Simulation summary

Compound, Symmetry, Functional, Remark, Formation enthalpy [eV/atom]
Sc2MnCdC, P4/mmm, SOGGA, not the ground state; doubtful: it includes the strain energy of another functional's geometry, -0.37